tetragonal potassium hexabromotellurate(IV) | r2SCAN+rVV10 | conduction-band density-of-states effective mass: 1.6 m₀ | electron effective density of states (Nc) at 300 K: 5.3e+19 per cm³ | E_CB2 − E_CB1: 0.00 eV | effective mass of holes: 1.9 m₀ | density-of-states mass md* for holes: 6.1 m₀ | effective valence band density of states (300 K): 3.8e+20 per cm³
tetragonal LaMg2Pt2 intermetallic (I4/mmm) | r²SCAN | second-order elastic constant C11: 120 GPa | second-order elastic constant C12: 71.2 GPa | second-order elastic constant C13: 74.3 GPa | second-order elastic constant C33: 149 GPa | second-order elastic constant C44: 16.5 GPa | second-order elastic constant C66: 32.2 GPa
Sc12In3Al (P4/mmm) | r²SCAN | normalized volume derivative of the magnetic moment, (V/M)(dM/dV): 0.21 | bulk modulus (K): 65.7 GPa
Hf3Pt12Sn (P4/mmm) | r²SCAN | real part of the relative permittivity at 633 nm: 17 | imaginary part of the dielectric function at 633 nm: 39
orthorhombic La3Fe2Cr2CmO12 (Pmm2) | r2SCAN+U shifted to the HSE06 gap | lowest photon energy with direct absorption coefficient α_dir ≥ 1 μm⁻¹: 3.66 eV | theoretical absorption edge offset above Eg: 0.12 eV | lowest photon energy with direct absorption coefficient α_dir ≥ 10 μm⁻¹: 3.84 eV | α_dir(589 nm): 0.00 per μm | theoretical maximum power conversion efficiency of a 0.5 μm thick solar cell from direct absorption: 0.7 %
tetragonal vanadium cobalt platinum hydride V2CoPtH (P4/mmm) | r²SCAN | magnitude of CQ(Co): 49.8 MHz | highest Co NQR frequency: 10.6 MHz | electric field gradient Vzz at H: -0.50 ×10²¹ V/m² | H quadrupolar asymmetry parameter ηQ: 0.07 | magnitude of CQ(H): 0.034 MHz | highest H NQR frequency: 0.026 MHz
orthorhombic SrAuSn intermetallic (Pnma) | r²SCAN | mean ε2 over 800–2500 nm (interband only, no Drude term): 22
monoclinic CuBiGe2S6 (C2/c) | r²SCAN | Ge–S nearest-neighbor distance: 2.22 Å | Cu–S nearest-neighbor distance: 2.24 Å | Bi–S nearest-neighbor distance: 2.78 Å
TlPb2PuCl8 (P2/m) | r2SCAN+U | formation energy: -1.67 eV per atom
orthorhombic vanadium cobalt boride VCo2B4 (Immm) | r²SCAN | reflectivity for light of wavelength 450 nm: 45 % | reflectivity for light of wavelength 550 nm: 54 % | reflectivity for light of wavelength 633 nm: 59 % | reflectivity for light of wavelength 650 nm: 58 %
Fe2B2O5 (P1) | r2SCAN+U | conduction-band density-of-states effective mass: 2.7 m₀ | electron effective density of states (Nc) at 300 K: 1.1e+20 per cm³ | gap to the next-higher conduction band in the same spin channel: 0.21 eV | effective mass of holes: 22 m₀ | density-of-states mass md* for holes: 14 m₀ | effective valence band density of states (300 K): 1.3e+21 per cm³
orthorhombic Ag5Al3 intermetallic (Fmm2) | r²SCAN | hyperbolic spectral bandwidth Δ(ħω): 0.00 eV | mean ε2 over 800–2500 nm (interband only, no Drude term): 40
hexagonal BaPt4In6 intermetallic (P-6m2) | r²SCAN | real part of the relative permittivity at 633 nm: -10 | imaginary part of the dielectric function at 633 nm: 16
NiSn2F6 (P-3) | r2SCAN+U+rVV10 | average volume per atom: 13.9 Å3/atom
Rb2BaAs2O6 (C2/m) | HSE06 | theoretical smallest direct gap: 5.24 eV | theoretical band gap with SOC: 5.24 eV
tetragonal Mg4NiPt3 intermetallic (I4/mmm) | r²SCAN | absorption cross section per particle volume (C_abs/V) for a small sphere immersed in water, 400 to 700 nm: 21 μm²/μm³ | absorption cross section per particle volume (C_abs/V) for a small sphere immersed in water, 700 to 1350 nm: 4.1 μm²/μm³
RaFe2AmO5 (P4/nmm) | r2SCAN+U shifted to the HSE06 gap | theoretical absorption edge offset above Eg: 0.96 eV | lowest photon energy with direct absorption coefficient α_dir ≥ 10 μm⁻¹: 3.33 eV | α_dir(589 nm): 0.00 per μm | theoretical maximum power conversion efficiency of a 0.5 μm thick solar cell from direct absorption: 7.1 %
BaZn2Al3 (P6/mmm) | r²SCAN | Zn–Al nearest-neighbor distance: 2.70 Å | Ba–Zn nearest-neighbor distance: 3.37 Å
monoclinic TiRb2Si6O15 (Cc) | r2SCAN shifted to the HSE06 gap | lowest photon energy with direct absorption coefficient α_dir ≥ 1 μm⁻¹: 5.58 eV | theoretical absorption edge offset above Eg: 0.03 eV | lowest photon energy with direct absorption coefficient α_dir ≥ 10 μm⁻¹: 5.84 eV | α_dir(589 nm): 0.00 per μm | theoretical maximum power conversion efficiency of a 0.5 μm thick solar cell from direct absorption: 0.0 %
monoclinic HoHP4O12 (P2_1/c) | r²SCAN (remark: 4f levels left out) | pressure coefficient of the band gap dE_g/dP: 78.5 meV/GPa | theoretical band gap volume deformation potential: -2.91 eV | theoretical volume deformation potential of the minimum direct band gap: -3.55 eV | bulk modulus (K): 37.1 GPa
Cs2Au2P2S6 (C2/m) | r2SCAN+rVV10 | theoretical band gap: 2.04 eV
orthorhombic NiPd5Cu2 intermetallic (Pbam) | r²SCAN | Ni–Pd nearest-neighbor distance: 2.57 Å | Pd–Cu nearest-neighbor distance: 2.61 Å
monoclinic Ba2YB2O6Cl (P2_1/m) | r2SCAN shifted to the HSE06 gap | 589 nm refractive index for polarization 37° off the c-axis: 1.72 | refractive index nb at 589 nm: 1.78 | refractive index at 589 nm in a direction 30° from the a axis: 1.79
trigonal PtAu2 intermetallic (P-3m1) | r²SCAN | Fermi-level DOS projected onto Pt 5d orbitals (per eV per Pt atom): 0.71 | Fermi-level DOS projected onto Au 5d orbitals (per eV per Au atom): 0.086
monoclinic manganese orthoarsenate (P2_1/c) | r2SCAN+U | net magnetization: 0.00 μB per atom
triclinic C14H13N5OZn (P-1) | r2SCAN+rVV10 | second-order elastic constant C24: -4.9 GPa | second-order elastic constant C25: 1.8 GPa | second-order elastic constant C26: 4.5 GPa | second-order elastic constant C34: 1.3 GPa | second-order elastic constant C35: -0.8 GPa | second-order elastic constant C36: -2.4 GPa
tetragonal Y2Zn4GaAl3 intermetallic (P-4m2) | r²SCAN | average volume per atom: 18.2 Å3/atom
MoO2(TeO3) (P21/c) | r2SCAN+rVV10 shifted to the HSE06 gap | refractive index nb at 589 nm: 2.20 | refractive index at 589 nm in a direction 38° from the a axis: 2.35 | 589 nm refractive index for polarization 36° off the c-axis: 2.53
cubic rhodium antimonide Rh7Sb (Fm-3m) | r²SCAN | Im ε_inter at ħω = 3 eV: 16 | Im ε_inter at ħω = 5 eV: 6.0
tetragonal Ba5OSe4 (I4) | r2SCAN+rVV10 | second-order elastic constant C11: 82.0 GPa | second-order elastic constant C12: 24.0 GPa | second-order elastic constant C13: 14.3 GPa | second-order elastic constant C33: 82.6 GPa | second-order elastic constant C44: 15.5 GPa | second-order elastic constant C66: 24.7 GPa
orthorhombic RaSbO2Br (Cmcm) | r²SCAN | electron effective mass m*: 0.80 m₀
monoclinic rubidium scandium protactinium telluride Rb3Sc2PaTe6 (C2/m) | r2SCAN+rVV10 | abs(m_spin) on Pa (SOC): 1.10 μ_B